1. B<sub>5</sub>P<sub>3</sub>BiSb (space group R3m): PET-OMat-S (machine-learned potential) lowest zone-center optical phonon frequency (negative if imaginary) 65.38 cm-1
2. RbLi2YCl6 (space group R-3): SG4 lowest zone-center optical phonon frequency (negative if imaginary) 45.04 cm-1, average high-frequency dielectric constant 2.527, n<sub>∞</sub> (orientational average) 1.590, extraordinary minus ordinary refractive index -0.105
3. InGa<sub>3</sub>P<sub>2</sub>Sb<sub>2</sub> (space group R3m), +3% shear strain between [11-20] and [1-100]: SOGGA lowest zone-center optical phonon frequency (negative if imaginary) 25.78 cm-1
4. LaC3O6H3 (space group R3m), on the lattice of LuC3O6H3: r2SCAN lowest zone-center optical phonon frequency (negative if imaginary) -76.64 cm-1, average high-frequency dielectric constant 3.113, n<sub>∞</sub> (orientational average) 1.764, extraordinary minus ordinary refractive index -0.006
5. Ba2GaNbO6 (space group Fm-3m): r²SCAN+D3(BJ) lowest zone-center optical phonon frequency (negative if imaginary) 133.0 cm-1, average high-frequency dielectric constant 4.708, n<sub>∞</sub> (orientational average) 2.170, extraordinary minus ordinary refractive index 0.000
6. TiSnPtSe6 (space group P312): r²SCAN+rVV10 lowest zone-center optical phonon frequency (negative if imaginary) -86.88 cm-1
7. MnP-type PdSi, -3.6% uniaxial strain along [001]: r2SCAN lowest zone-center optical phonon frequency (negative if imaginary) 82.98 cm-1
8. intermetallic BaMg<sub>2</sub>In<sub>2</sub> (space group I4/mmm), on the lattice of BaMg2Au2: PBEsol lowest zone-center optical phonon frequency (negative if imaginary) 87.08 cm-1
9. CdHg<sub>6</sub>Se<sub>7</sub> (cadmium mercury selenide) (space group R3m): r2SCAN lowest zone-center optical phonon frequency (negative if imaginary) 13.80 cm-1
10. YNb<sub>2</sub>Ge<sub>2</sub> (yttrium niobium germanide) (space group I4/mmm), on the lattice of YV2Ge2: HSE06 lowest zone-center optical phonon frequency (negative if imaginary) 167.5 cm-1
11. Cu<sub>3</sub>Si<sub>2</sub> (copper silicide) (space group C2/m): r2SCAN lowest zone-center optical phonon frequency (negative if imaginary) 120.9 cm-1
12. hexagonal Nb4InSiC2 (space group P-6m2): MACE-MPA-0 (machine-learned potential) lowest zone-center optical phonon frequency (negative if imaginary) 75.23 cm-1
13. CaLa2Li3 (space group P4/mmm): SevenNet-0 (machine-learned potential) lowest zone-center optical phonon frequency (negative if imaginary) 52.10 cm-1
14. Co4ZrTaSi4 (space group Cmmm), +0.8% biaxial strain in the (001) plane: r2SCAN lowest zone-center optical phonon frequency (negative if imaginary) 103.7 cm-1
15. Ca3Sn2PbTe6 (space group C2/m), +1% biaxial strain in the (001) plane, other dimensions held: HSE06 lowest zone-center optical phonon frequency (negative if imaginary) -47.23 cm-1
16. intermetallic Zr<sub>2</sub>AgAl (space group P4/mmm), +1.5% uniaxial strain along [110], other dimensions held: PBEsol lowest zone-center optical phonon frequency (negative if imaginary) 110.1 cm-1
17. InGa<sub>3</sub>Te<sub>3</sub>S (space group P3m1), +2% biaxial strain in the (0001) plane: rVV10 lowest zone-center optical phonon frequency (negative if imaginary) 17.52 cm-1
18. Sc<sub>4</sub>As<sub>3</sub>Se (space group Pm-3m): PBEsol lowest zone-center optical phonon frequency (negative if imaginary) 103.4 cm-1, EPC constant λ 0.190, electronic mean free path at T = 300 K 13.25 nm
19. intermetallic YCo<sub>4</sub>Ga (space group F-43m): r2SCAN lowest zone-center optical phonon frequency (negative if imaginary) 104.9 cm-1
20. LaBi2O4Br (space group P4/mmm): r2SCAN lowest zone-center optical phonon frequency (negative if imaginary) 53.08 cm-1, average high-frequency dielectric constant 5.465, n<sub>∞</sub> (orientational average) 2.338, extraordinary minus ordinary refractive index -0.209
21. In<sub>5</sub>NP<sub>4</sub> (space group I-4): PET-OMAD-S (machine-learned potential) lowest zone-center optical phonon frequency (negative if imaginary) 71.03 cm-1, lattice thermal conductivity at 300 K, averaged over x, y and z 31.33 W/m·K, lattice thermal conductivity κ<sub>⊥</sub> (normal to c) at 300 K 31.98 W/m·K, c-axis κ<sub>lat</sub> at 300 K 30.03 W/m·K, average κ<sub>L</sub> at 300 K (isotopically pure) 31.48 W/m·K
22. orthorhombic MgSiN2 (space group Pna21), -1.2% uniaxial strain along [100]: r2SCAN lowest zone-center optical phonon frequency (negative if imaginary) 223.8 cm-1, average high-frequency dielectric constant 4.073, n<sub>∞</sub> (orientational average) 2.018
23. intermetallic WMn<sub>2</sub> (space group Fd-3m): PBEsol lowest zone-center optical phonon frequency (negative if imaginary) 116.8 cm-1
24. α-cristobalite GeO<sub>2</sub>: PET-MAD-S 1.6 (machine-learned potential) lowest zone-center optical phonon frequency (negative if imaginary) 70.02 cm-1